First-principles data

Q: What does perturbation theory (r2SCAN) give for monoclinic Sn2PbGeTe4 (space group Pm)?
A: The electronic permittivity, as AMSET was given it is 19.5.

Task: estimate the Boltzmann equation in PET-MAD, on a structure that the potential relaxed and DFT didn't result for tetragonal Sn2Ag2Pt4Ni4Y5Lu5Sb8 (space group I-4) (temperature: 300).
Answer: share of the lattice thermal conductivity that is tunnelling between modes at 300 K by the Boltzmann equation in a learned potential 16.00 %, share of the heat-carrying phonons' scattering that is by four-phonon collisions at 300 K by the Boltzmann equation in a learned potential 3.0 %, free path beyond which half of the heat is carried at 300 K by the Boltzmann equation in a learned potential 71.9 nm, lattice thermal conductivity along a at 300 K by the Boltzmann equation in a learned potential 1.74 W/(m K), lattice thermal conductivity along b at 300 K by the Boltzmann equation in a learned potential 1.74 W/(m K) and lattice thermal conductivity along c at 300 K by the Boltzmann equation in a learned potential 1.96 W/(m K)